Calculated properties

## γ′-TiNi$_{3}$
DFT (LDA) results
density of states within about 0.2 eV of the Fermi energy: 0.524 states/eV per atom
⟨v$_{F}$⟩: 1.834 10⁵ m/s